Calculated properties

Formula, Functional, Remark, Result
Fm-3m CrN(100) on Pm-3m Mg3NF3(100), r²SCAN+rVV10 with HSE06 band edges, -, valence-band offset (CrN minus Mg3NF3) 2.12 eV; conduction-band offset (CrN minus Mg3NF3) -1.74 eV
1L-MoSi2N4 on an Ir (111) electrode, r²SCAN+rVV10 with HSE06 band edges, "this method failed a lab check: a barrier's change between two contacts, against spectra", ΦBn 1.191 eV; ΦBp 1.186 eV
GaN channel with a Si0.6Be0.4O1.6 dielectric, r²SCAN with hybrid band edges, a learned potential made the glass; this method failed a lab check: barrier for electrons, conduction-band offset (Si0.6Be0.4O1.6 minus GaN) 4.311 eV
Fe3Si (110) on top of LaTaO4 (100), r²SCAN+rVV10, -, shortest interatomic distance across the interface 1.96 angstrom; dipole-induced potential shift at the interface 2.17 eV
SiO2 (001) [P4_12_12] on top of TiN (100), r²SCAN+rVV10, this method missed its lab check, "film material's bulk k-value (static, out-of-plane) 3.85; optical permittivity ε_opt of the film material (bulk crystal, along the film normal) 2.24"
1L-InSe on an In (101) electrode, r²SCAN+rVV10, -, unrelaxed W_sep 0.355 J/m²; monolayer–substrate separation 3.214 angstrom; work function Φ of the contact 3.930 eV; vacuum level shift on adding the 2D layer 0.320 eV
CuGaSe2 (101) with a V2C (010) overlayer, r²SCAN+rVV10 with HSE06 band edges, this method failed a lab check: a barrier's change between two metals on one substrate, ΦBn 0.37 eV; ΦBp 0.99 eV
"crystalline Ta3ZrC4–HfO2 interface, with 7 interfacial O atoms per nm²", r²SCAN with HSE06 band edges, a learned potential made the glass; doubtful, ΦBp 4.042 eV
"crystalline V3AlN4–Al2O3 interface, with 4.5 interfacial O atoms per nm²", r²SCAN, a learned potential made the glass; this method failed its lab check, WF_eff 5.576 eV
CaTi2O4 (001) on top of RuSi (100), r²SCAN+rVV10, -, shortest interatomic distance across the interface 2.04 angstrom; dipole-induced potential shift at the interface -1.86 eV
GaN channel with a Ta0.9Al0.1O2.4 dielectric, r²SCAN with hybrid band edges, a learned potential made the glass, valence-band offset (GaN minus Ta0.9Al0.1O2.4) 1.278 eV
cubic TaN (100) on top of PtGeSe (010), r²SCAN+rVV10, -, shortest interatomic distance across the interface 2.62 angstrom; dipole-induced potential shift at the interface -2.15 eV
CuAlTe2 (110)/CuGaTe2 (110) stack, r²SCAN+rVV10 with HSE06 band edges, -, valence-band offset (CuAlTe2 minus CuGaTe2) -0.29 eV
Pm-3m ScAl3(110) on F-43m ZnSe(110), r²SCAN+rVV10, -, shortest interatomic distance across the interface 2.49 angstrom; dipole-induced potential shift at the interface -1.20 eV
interface between Mo (110) and N-terminated MoN (11−20), r²SCAN+rVV10, -, work of interfacial separation per unit area 3.59 J/m²; W_adh (upper limit 2 × metal surface energy) 3.59 J/m²; contact angle θ 86 °; equilibrium interfacial distance d0 1.15 angstrom
P63mc BeO(10-10) on P4mm PbTiO3(210), r²SCAN+rVV10 with HSE06 band edges, -, valence-band offset (BeO minus PbTiO3) -2.12 eV; conduction-band offset (BeO minus PbTiO3) 4.61 eV
YCuO2 (10-10)/MgSe (100) stack, r²SCAN+rVV10 with HSE06 band edges, -, valence-band offset (YCuO2 minus MgSe) -0.59 eV; conduction-band offset (YCuO2 minus MgSe) 0.80 eV
interface between Re (0001) and MgTiO3 (0001), r²SCAN+rVV10 with HSE06 band edges, -, ΦBn 1.11 eV
LaSi2 on ZnSe(001), r²SCAN, -, γ_int -0.76 J/m²
PdS (101) on top of CdTe (110), r²SCAN+rVV10, -, interface separation energy 1.05 J/m²; shortest interatomic distance across the interface 2.53 angstrom; dipole-induced potential shift at the interface 0.35 eV
Pt (110) on top of AgInTe2 (110), r²SCAN+rVV10, -, shortest interatomic distance across the interface 2.55 angstrom; dipole-induced potential shift at the interface 0.80 eV
"crystalline NbTaC2–HfSiO4 interface, with 7 interfacial O atoms per nm²", r²SCAN, a learned potential made the glass; this method failed its lab check, WF_eff 4.421 eV
Fm-3m Au(111) on Pnma Cd2GeAs4(001), r²SCAN+rVV10, -, shortest interatomic distance across the interface 2.49 angstrom; dipole-induced potential shift at the interface 0.57 eV
Ti3AlC2 (0001) on top of V2AlC (0001), r²SCAN+rVV10, -, interface separation energy 4.79 J/m²; shortest interatomic distance across the interface 2.56 angstrom; contact potential difference (CPD) -0.04 eV